DFT results

| formula | symmetry | method | result |
|---|---|---|---|
| Ni4CuAgAl6 | C2/m | r2SCAN meta-GGA | density of states N(E) averaged over approximately E_F ± 0.4 eV 0.302 states/eV per atom; maximum zone-centre vibrational frequency of the computational cell 383.4 cm-1; alloy formation enthalpy from the Cmmm parent compounds Ni2CuAl3 and Ni2AgAl3 9.224 meV/atom |
| MgRhN | P4/mmm | MS-PBEl | density of states N(E) averaged over approximately E_F ± 0.4 eV 0.544 states/eV per atom |
| zinc-blende GaBi | - | LAK | density of states N(E) averaged over approximately E_F ± 0.4 eV 0.080 states/eV per atom |
| HfPd3 | Pm-3m | DFT-LDA | density of states N(E) averaged over approximately E_F ± 0.4 eV 0.513 states/eV per atom |